[r2SCAN+rVV10] Ca₂AsI(112̄0) slab in R3̄m, rhombohedral, 4.3 Å thick film: surface energy = 0.7 J/m2
[PET-OMAD-S (machine-learned potential)] RuSrSb₂ in P4/nmm, tetragonal: formation energy = -0.5 eV/atom
[vdW-DF-C09] GeSi13C2 in Cm, neutral Si vacancy (site 3 of 10), 32-atom cell: density of states within about 0.4 eV of the Fermi level = 0.152 states/eV per atom
[r2SCAN-L] TaZrHfSe₆, neutral tantalum-on-hafnium antisite in a sheet, 36 atoms/cell: work function = 5.0 eV
[DFT-PBEsol] Ga₈Sr₃ in P1̄, triclinic, neutral gallium vacancy (site 2 of 4), in the gallium-rich limit, using a cell of 44 atoms: formation energy = 1.8 eV
[HSE06+D3(BJ)] WReSe4 in Pmmn, sheet, 1 layer: density of states within about 0.2 eV of the Fermi level = 0.339 states/eV per atom
[r2SCAN+rVV10] InSiTe₃ in P3̄1m, trigonal, bismuth-for-indium substitution, substituted fraction x = 1/6: theoretical widest gap near the Fermi level = 0.690 eV, theoretical gap between filled and empty levels = 0.690 eV
[DFT-HSE06] InV₂(100) slab in I4/mmm, tetragonal, 6.3 Å thick film: work function = 3.5 eV
[DFT-r2SCAN] SrCa4O5 in C2/m, (010) surface, 3.4 Å film: electron affinity = 1.1 eV
[DFT-HSE06] Au₄Y₂Mg₃(101̄0) slab in P3̄m1, trigonal, 12.3 Å thick film: theoretical band gap = 0.0 eV
[DFT-HSE06] Ni₈PtY₃ in Cm, monoclinic, neutral yttrium-on-nickel antisite (site 3 of 4), 36-atom supercell, elemental reference states (remark: doubtful: it includes the strain energy of another functional's geometry): formation energy = 0.9 eV
[HSE06+D3(BJ)] Mo₃TaS₆Se₂ in P6̄m2, hexagonal, phosphorus-for-sulfur substitution (site 3 of 3), substituted fraction x = 1/18: density of states within about 0.4 eV of the Fermi level = 0.222 states/eV per atom
[DFT-r2SCAN] CuTi₅Sb₃ in P6₃/mcm, hexagonal, molybdenum-for-titanium substitution (8-fold site), substituted fraction x = 1/20: lattice constant a = 8.134 Å, lattice constant c = 5.476 Å, mean distance from the doped site to its 8 nearest neighbours = 2.843 Å, change in volume per atom = -0.298 %
[DFT-PBEsol] Sn₄MgSe₅ in C2/m, monoclinic: density of states within about 0.4 eV of the Fermi level = 0.079 states/eV per atom
[DFT-HSE06] SiGe3O8 in P21212: energy of mixing from SiO2 and GeO2 in the P212121 structure = 7.486 meV/atom
[DFT-HSE06] Sn₂La₂O₇ pyrochlore, calcium-for-lanthanum substitution, substituted fraction x = 1/8: theoretical widest gap near the Fermi level = 4.200 eV, theoretical gap between filled and empty levels = 0.000 eV, largest spin moment on one atom = 0.116 μB; vs experimental value: undoped Sn2La2O7 (pyrochlore, Fd-3m): band gap = 4.3 eV